| crystal | system | theory | remark | result |
|---|---|---|---|---|
| Ga-Zn-O in the amorphous phase (Ga:Zn at. ratio 1:1) | O atom (neighbours Ga at 1.88 Å (which has 4 O), Ga at 1.91 Å (4 O), Zn at 1.91 Å (3 O); 2.35 Å from the defect) at an O vacancy (charge +2; the missing O was bonded to 1 Ga and 3 Zn; nearest metals Ga at 2.1 Å, Zn at 2.2 Å, Zn at 2.3 Å, Zn at 2.4 Å and Zn at 3.7 Å), 1 eV smearing, energy calibration from the experimental ZnO peak position | LAK with a full core hole on r²SCAN geometries | such values missed their lab check; a learned potential made the glass | onset of the O K-edge absorption (where the cross-section reaches 0.25 Mb) 531.98 eV; centroid of the O K-edge absorption (over 528 to 548 eV) 538.63 eV; peak energy of the O K-edge absorption (1st of 5 peaks) 533.3 eV; peak energy of the O K-edge absorption (2nd of 5 peaks) 536.2 eV; peak energy of the O K-edge absorption (3rd of 5 peaks) 538.9 eV; peak energy of the O K-edge absorption (4th of 5 peaks) 542.6 eV |
| amorphous multicomponent oxide with In, Ga and Zn cations in a mole ratio of 1:4:1 | O atom (of a hydroxyl; neighbours Ga at 1.97 Å (which has 4 O), Ga at 1.97 Å (5 O); H at 0.983 Å; 0.98 Å from the defect) at interstitial H (charge +1; as a hydroxyl; nearest metals Ga at 2.4 Å, Ga at 2.4 Å, Ga at 2.7 Å, In at 3.1 Å and Ga at 3.1 Å), 1 eV smearing, energy calibration from the experimental ZnO peak position | r²SCAN with a full core hole | such values missed their lab check; a learned potential made the glass | onset of the O K-edge absorption (where the cross-section reaches 0.25 Mb) 533.96 eV; centroid of the O K-edge absorption (over 528 to 548 eV) 539.59 eV; peak energy of the O K-edge absorption (1st of 2 peaks) 538.4 eV; peak energy of the O K-edge absorption (2nd of 2 peaks) 546.8 eV |
| In-Zn-O in the amorphous phase (In:Zn at. ratio 1:3) | O atom (of a hydroxyl; neighbours Zn at 2.06 Å (which has 4 O), In at 2.16 Å (5 O), In at 2.30 Å (6 O); H at 1.019 Å; 1.02 Å from the defect) at interstitial H (charge +1; as a hydroxyl; nearest metals Zn at 2.3 Å, Zn at 2.4 Å, In at 2.6 Å, In at 2.8 Å and In at 2.9 Å), 1 eV smearing, energy calibration from the experimental ZnO peak position | r²SCAN with half a core hole | such values missed their lab check; a learned potential made the glass | onset of the O K-edge absorption (where the cross-section reaches 0.25 Mb) 533.10 eV; centroid of the O K-edge absorption (over 528 to 548 eV) 539.90 eV; peak energy of the O K-edge absorption (1st of 2 peaks) 536.0 eV; peak energy of the O K-edge absorption (2nd of 2 peaks) 541.0 eV |
| amorphous multicomponent oxide with In, Ga and Zn cations in a mole ratio of 2:1:3 | O atom (neighbours Zn at 1.92 Å (which has 4 O), In at 2.04 Å (5 O), In at 2.06 Å (6 O)), quenched structure 1, no defects, broadening of 1 eV, energy axis shifted so the ZnO peak matches experiment | LAK with a full core hole on r²SCAN geometries | such values missed their lab check; a learned potential made the glass | onset of the O K-edge absorption (where the cross-section reaches 0.25 Mb) 531.28 eV; centroid of the O K-edge absorption (over 528 to 548 eV) 538.48 eV; peak energy of the O K-edge absorption (1st of 3 peaks) 534.5 eV; peak energy of the O K-edge absorption (2nd of 3 peaks) 536.6 eV; peak energy of the O K-edge absorption (3rd of 3 peaks) 538.8 eV |
| In-Zn-O in the amorphous phase (In:Zn at. ratio 2:1) | O atom (neighbours In at 2.06 Å (which has 5 O), In at 2.09 Å (5 O), In at 2.13 Å (5 O)), quenched structure 8, no defects, broadening of 1 eV, energy axis shifted so the ZnO peak matches experiment | r²SCAN with half a core hole | such values missed their lab check; a learned potential made the glass | onset of the O K-edge absorption (where the cross-section reaches 0.25 Mb) 531.40 eV; centroid of the O K-edge absorption (over 528 to 548 eV) 538.09 eV; peak energy of the O K-edge absorption (1st of 2 peaks) 533.3 eV; peak energy of the O K-edge absorption (2nd of 2 peaks) 536.4 eV |
| In-Ga-O in the amorphous phase (In:Ga at. ratio 1:5) | mean spectrum of 8 random O atoms, quenched structure 4, no defects, broadening of 1 eV, energy axis shifted so the ZnO peak matches experiment | LAK with a full core hole on r²SCAN geometries | such values missed their lab check; a learned potential made the glass | onset of the O K-edge absorption (where the cross-section reaches 0.25 Mb) 532.55 eV; centroid of the O K-edge absorption (over 528 to 548 eV) 538.94 eV; peak energy of the O K-edge absorption (1st of 2 peaks) 534.4 eV; peak energy of the O K-edge absorption (2nd of 2 peaks) 539.9 eV |
| Ga-Zn-O in the amorphous phase (Ga:Zn at. ratio 2:1) | O atom (neighbours Ga at 1.79 Å (which has 4 O), Ga at 1.88 Å (4 O), Zn at 1.94 Å (4 O)), quenched structure 8, no defects, broadening of 1 eV, energy axis shifted so the ZnO peak matches experiment | LAK with a full core hole on r²SCAN geometries | such values missed their lab check; a learned potential made the glass | onset of the O K-edge absorption (where the cross-section reaches 0.25 Mb) 532.62 eV; centroid of the O K-edge absorption (over 528 to 548 eV) 538.59 eV; peak energy of the O K-edge absorption (1st of 2 peaks) 535.8 eV; peak energy of the O K-edge absorption (2nd of 2 peaks) 544.0 eV |
| Ga-Zn-O in the amorphous phase (Ga:Zn at. ratio 5:1) | O atom (neighbours Ga at 1.80 Å (which has 4 O), Ga at 1.83 Å (5 O), Zn at 2.07 Å (4 O)), quenched structure 4, no defects, broadening of 1 eV, energy axis shifted so the ZnO peak matches experiment | r²SCAN with half a core hole | such values missed their lab check; a learned potential made the glass | onset of the O K-edge absorption (where the cross-section reaches 0.25 Mb) 532.62 eV; centroid of the O K-edge absorption (over 528 to 548 eV) 539.39 eV; peak energy of the O K-edge absorption (1st of 5 peaks) 534.4 eV; peak energy of the O K-edge absorption (2nd of 5 peaks) 536.2 eV; peak energy of the O K-edge absorption (3rd of 5 peaks) 538.9 eV; peak energy of the O K-edge absorption (4th of 5 peaks) 540.5 eV |
| amorphous Ga2O3 | O atom (neighbours Ga at 1.84 Å (which has 4 O), Ga at 1.85 Å (4 O), Ga at 2.11 Å (6 O); 3.77 Å from the defect) at an O vacancy (charge +2; the missing O was bonded to 3 Ga; nearest metals Ga at 1.6 Å, Ga at 2.5 Å, Ga at 2.7 Å, Ga at 3.2 Å and Ga at 3.3 Å), 1 eV broadening, energy scale calibrated to ZnO's measured peak | r²SCAN with half a core hole | such values missed their lab check; a learned potential made the glass | onset of the O K-edge absorption (where the cross-section reaches 0.25 Mb) 532.20 eV; centroid of the O K-edge absorption (over 528 to 548 eV) 539.13 eV; peak energy of the O K-edge absorption (1st of 2 peaks) 537.2 eV; peak energy of the O K-edge absorption (2nd of 2 peaks) 539.2 eV |
| amorphous In-Ga-Zn oxide (In:Ga:Zn = 1:3:2) | O atom (neighbours Ga at 1.84 Å (which has 4 O), Ga at 1.84 Å (4 O), Zn at 1.99 Å (4 O)), defect-free, quenched sample 8, 1 eV broadening, energy scale calibrated to ZnO's measured peak | LAK with a full core hole on r²SCAN geometries | such values missed their lab check; a learned potential made the glass | onset of the O K-edge absorption (where the cross-section reaches 0.25 Mb) 532.55 eV; centroid of the O K-edge absorption (over 528 to 548 eV) 538.78 eV; peak energy of the O K-edge absorption (1st of 3 peaks) 534.5 eV; peak energy of the O K-edge absorption (2nd of 3 peaks) 537.7 eV; peak energy of the O K-edge absorption (3rd of 3 peaks) 546.6 eV |
| melt-quenched amorphous InGaZnO4 (quench rate 3 K/ps) | O atom (neighbours Ga at 1.90 Å (which has 4 O), Zn at 1.95 Å (4 O), In at 2.18 Å (5 O), In at 2.36 Å (6 O); 2.63 Å from the defect) at an O vacancy (charge 0; the missing O was bonded to 1 In, 1 Ga and 2 Zn; nearest metals Ga at 1.5 Å, Zn at 1.5 Å, In at 2.2 Å, Zn at 2.5 Å and Zn at 3.6 Å), 1 eV smearing, energy calibration from the experimental ZnO peak position | r²SCAN with a full core hole | such values missed their lab check; a learned potential made the glass | onset of the O K-edge absorption (where the cross-section reaches 0.25 Mb) 532.24 eV; centroid of the O K-edge absorption (over 528 to 548 eV) 538.47 eV; peak energy of the O K-edge absorption (1st of 2 peaks) 534.4 eV; peak energy of the O K-edge absorption (2nd of 2 peaks) 537.8 eV |
| Ga-Zn-O in the amorphous phase (Ga:Zn at. ratio 1:2) | O atom (neighbours Ga at 1.87 Å (which has 4 O), Zn at 1.90 Å (4 O), Zn at 2.03 Å (4 O); 3.64 Å from the defect) at an O vacancy (charge 0; the missing O was bonded to 1 Ga and 2 Zn; nearest metals Zn at 1.3 Å, Ga at 1.6 Å, Zn at 2.2 Å, Zn at 3.4 Å and Ga at 3.4 Å), 1 eV smearing, energy calibration from the experimental ZnO peak position | r²SCAN with a full core hole | such values missed their lab check; a learned potential made the glass | onset of the O K-edge absorption (where the cross-section reaches 0.25 Mb) 531.97 eV; centroid of the O K-edge absorption (over 528 to 548 eV) 538.47 eV; peak energy of the O K-edge absorption (1st of 3 peaks) 534.3 eV; peak energy of the O K-edge absorption (2nd of 3 peaks) 536.9 eV; peak energy of the O K-edge absorption (3rd of 3 peaks) 541.2 eV |
| amorphous In-Zn oxide (In:Zn = 5:1) | O atom (neighbours In at 2.08 Å (which has 5 O), In at 2.14 Å (6 O), In at 2.21 Å (6 O), In at 2.30 Å (6 O)), defect-free, quenched sample 5, 1 eV broadening, energy scale calibrated to ZnO's measured peak | r²SCAN with half a core hole | such values missed their lab check; a learned potential made the glass | onset of the O K-edge absorption (where the cross-section reaches 0.25 Mb) 531.87 eV; centroid of the O K-edge absorption (over 528 to 548 eV) 538.44 eV; peak energy of the O K-edge absorption (1st of 2 peaks) 534.1 eV; peak energy of the O K-edge absorption (2nd of 2 peaks) 540.1 eV |
| In-Zn-O in the amorphous phase (In:Zn at. ratio 1:5) | O atom (neighbours Zn at 1.88 Å (which has 3 O), Zn at 1.90 Å (4 O), Zn at 1.92 Å (4 O); 3.35 Å from the defect) at an O vacancy (charge 0; the missing O was bonded to 4 Zn; nearest metals Zn at 1.6 Å, Zn at 1.7 Å, Zn at 1.8 Å, Zn at 2.0 Å and Zn at 3.4 Å), 1 eV smearing, energy calibration from the experimental ZnO peak position | r²SCAN with a full core hole | such values missed their lab check; a learned potential made the glass | onset of the O K-edge absorption (where the cross-section reaches 0.25 Mb) 531.25 eV; centroid of the O K-edge absorption (over 528 to 548 eV) 538.65 eV; peak energy of the O K-edge absorption (1st of 4 peaks) 534.9 eV; peak energy of the O K-edge absorption (2nd of 4 peaks) 539.1 eV; peak energy of the O K-edge absorption (3rd of 4 peaks) 544.1 eV; peak energy of the O K-edge absorption (4th of 4 peaks) 546.0 eV |
| In-Ga-O in the amorphous phase (In:Ga at. ratio 1:2) | O atom (neighbours In at 2.08 Å (which has 5 O), In at 2.09 Å (5 O), In at 2.15 Å (5 O)), quenched structure 3, no defects, broadening of 1 eV, energy axis shifted so the ZnO peak matches experiment | LAK with a full core hole on r²SCAN geometries | such values missed their lab check; a learned potential made the glass | onset of the O K-edge absorption (where the cross-section reaches 0.25 Mb) 531.14 eV; centroid of the O K-edge absorption (over 528 to 548 eV) 538.27 eV; peak energy of the O K-edge absorption (1st of 4 peaks) 532.5 eV; peak energy of the O K-edge absorption (2nd of 4 peaks) 535.5 eV; peak energy of the O K-edge absorption (3rd of 4 peaks) 538.3 eV; peak energy of the O K-edge absorption (4th of 4 peaks) 543.5 eV |
| amorphous multicomponent oxide with In, Ga and Zn cations in a mole ratio of 4:1:1 | O atom (neighbours In at 2.13 Å (which has 6 O), In at 2.27 Å (6 O), In at 2.28 Å (6 O), In at 2.35 Å (6 O)), quenched structure 5, no defects, broadening of 1 eV, energy axis shifted so the ZnO peak matches experiment | r²SCAN with a full core hole | such values missed their lab check; a learned potential made the glass | onset of the O K-edge absorption (where the cross-section reaches 0.25 Mb) 531.31 eV; centroid of the O K-edge absorption (over 528 to 548 eV) 537.86 eV; peak energy of the O K-edge absorption (1st of 2 peaks) 532.9 eV; peak energy of the O K-edge absorption (2nd of 2 peaks) 539.2 eV |
| amorphous In-Ga-Zn oxide (In:Ga:Zn = 3:1:1) | O atom (neighbours Ga at 1.84 Å (which has 4 O), Ga at 1.86 Å (4 O), In at 2.13 Å (5 O); 2.41 Å from the defect) at an O vacancy (charge +2; the missing O was bonded to 2 In and 1 Ga; nearest metals Ga at 2.1 Å, In at 2.2 Å, In at 2.3 Å, In at 3.1 Å and Zn at 3.4 Å), 1 eV broadening, energy scale calibrated to ZnO's measured peak | r²SCAN with a full core hole | such values missed their lab check; a learned potential made the glass | onset of the O K-edge absorption (where the cross-section reaches 0.25 Mb) 532.53 eV; centroid of the O K-edge absorption (over 528 to 548 eV) 538.53 eV; peak energy of the O K-edge absorption (1st of 2 peaks) 535.2 eV; peak energy of the O K-edge absorption (2nd of 2 peaks) 539.0 eV |
| amorphous multicomponent oxide with In, Ga and Zn cations in a mole ratio of 5:1:3 | O atom (neighbours In at 2.05 Å (which has 5 O), Zn at 2.05 Å (4 O), Zn at 2.06 Å (4 O), In at 2.16 Å (5 O); 2.5 Å from the defect) at an O vacancy (charge +2; the missing O was bonded to 2 In and 2 Zn; nearest metals In at 2.3 Å, In at 2.5 Å, Zn at 2.5 Å, Zn at 2.7 Å and Zn at 2.8 Å), 1 eV smearing, energy calibration from the experimental ZnO peak position | LAK with a full core hole on r²SCAN geometries | such values missed their lab check; a learned potential made the glass; includes a lasting rearrangement of the glass | onset of the O K-edge absorption (where the cross-section reaches 0.25 Mb) 531.68 eV; centroid of the O K-edge absorption (over 528 to 548 eV) 538.36 eV; peak energy of the O K-edge absorption (1st of 4 peaks) 532.9 eV; peak energy of the O K-edge absorption (2nd of 4 peaks) 534.3 eV; peak energy of the O K-edge absorption (3rd of 4 peaks) 536.2 eV; peak energy of the O K-edge absorption (4th of 4 peaks) 539.8 eV |
| In-Zn-O in the amorphous phase (In:Zn at. ratio 1:2) | O atom (neighbours Zn at 1.96 Å (which has 4 O), Zn at 2.00 Å (4 O), Zn at 2.04 Å (4 O), In at 2.30 Å (6 O)), quenched structure 2, no defects, broadening of 1 eV, energy axis shifted so the ZnO peak matches experiment | r²SCAN with half a core hole | such values missed their lab check; a learned potential made the glass | onset of the O K-edge absorption (where the cross-section reaches 0.25 Mb) 531.73 eV; centroid of the O K-edge absorption (over 528 to 548 eV) 538.24 eV; peak energy of the O K-edge absorption (1st of 3 peaks) 534.2 eV; peak energy of the O K-edge absorption (2nd of 3 peaks) 536.6 eV; peak energy of the O K-edge absorption (3rd of 3 peaks) 543.0 eV |
| amorphous multicomponent oxide with In, Ga and Zn cations in a mole ratio of 2:3:1 | O atom (neighbours Ga at 1.81 Å (which has 4 O), Ga at 1.92 Å (5 O), In at 2.12 Å (6 O)), quenched structure 1, no defects, broadening of 1 eV, energy axis shifted so the ZnO peak matches experiment | LAK with a full core hole on r²SCAN geometries | such values missed their lab check; a learned potential made the glass | onset of the O K-edge absorption (where the cross-section reaches 0.25 Mb) 532.46 eV; centroid of the O K-edge absorption (over 528 to 548 eV) 538.69 eV; peak energy of the O K-edge absorption (1st of 4 peaks) 534.0 eV; peak energy of the O K-edge absorption (2nd of 4 peaks) 536.9 eV; peak energy of the O K-edge absorption (3rd of 4 peaks) 544.4 eV; peak energy of the O K-edge absorption (4th of 4 peaks) 547.1 eV |
| Ga-Zn-O in the amorphous phase (Ga:Zn at. ratio 1:5) | O atom (neighbours Zn at 1.82 Å (which has 3 O), Zn at 1.98 Å (4 O), Zn at 2.03 Å (4 O), Zn at 2.03 Å (4 O); 3.03 Å from the defect) at an O vacancy (charge +2; the missing O was bonded to 5 Zn; nearest metals Zn at 2.3 Å, Zn at 2.3 Å, Zn at 2.4 Å, Zn at 2.6 Å and Zn at 2.7 Å), 1 eV smearing, energy calibration from the experimental ZnO peak position | r²SCAN with half a core hole | such values missed their lab check; a learned potential made the glass; includes a lasting rearrangement of the glass | onset of the O K-edge absorption (where the cross-section reaches 0.25 Mb) 532.00 eV; centroid of the O K-edge absorption (over 528 to 548 eV) 539.12 eV; peak energy of the O K-edge absorption (1st of 4 peaks) 534.3 eV; peak energy of the O K-edge absorption (2nd of 4 peaks) 537.5 eV; peak energy of the O K-edge absorption (3rd of 4 peaks) 543.6 eV; peak energy of the O K-edge absorption (4th of 4 peaks) 546.0 eV |
| amorphous In-Ga-Zn oxide (In:Ga:Zn = 1:1:4) | O atom (neighbours Zn at 2.00 Å (which has 4 O), Zn at 2.09 Å (4 O), In at 2.11 Å (5 O), In at 2.20 Å (6 O)), defect-free, quenched sample 6, 1 eV broadening, energy scale calibrated to ZnO's measured peak | r²SCAN with half a core hole | such values missed their lab check; a learned potential made the glass | onset of the O K-edge absorption (where the cross-section reaches 0.25 Mb) 531.60 eV; centroid of the O K-edge absorption (over 528 to 548 eV) 538.54 eV; peak energy of the O K-edge absorption (1st of 4 peaks) 533.3 eV; peak energy of the O K-edge absorption (2nd of 4 peaks) 535.7 eV; peak energy of the O K-edge absorption (3rd of 4 peaks) 538.2 eV; peak energy of the O K-edge absorption (4th of 4 peaks) 540.3 eV |
| amorphous multicomponent oxide with In, Ga and Zn cations in a mole ratio of 3:2:1 | mean spectrum of 8 random O atoms, quenched structure 6, no defects, broadening of 1 eV, energy axis shifted so the ZnO peak matches experiment | r²SCAN with half a core hole | such values missed their lab check; a learned potential made the glass | onset of the O K-edge absorption (where the cross-section reaches 0.25 Mb) 531.61 eV; centroid of the O K-edge absorption (over 528 to 548 eV) 538.72 eV; peak energy of the O K-edge absorption (1st of 2 peaks) 535.8 eV; peak energy of the O K-edge absorption (2nd of 2 peaks) 539.9 eV |
| amorphous multicomponent oxide with In, Ga and Zn cations in a mole ratio of 5:1:6 | O atom (neighbours Zn at 1.96 Å (which has 4 O), Zn at 2.00 Å (4 O), In at 2.14 Å (5 O), In at 2.35 Å (6 O)), quenched structure 5, no defects, broadening of 1 eV, energy axis shifted so the ZnO peak matches experiment | LAK with a full core hole on r²SCAN geometries | such values missed their lab check; a learned potential made the glass | onset of the O K-edge absorption (where the cross-section reaches 0.25 Mb) 531.80 eV; centroid of the O K-edge absorption (over 528 to 548 eV) 538.10 eV; peak energy of the O K-edge absorption (1st of 2 peaks) 534.6 eV; peak energy of the O K-edge absorption (2nd of 2 peaks) 537.4 eV |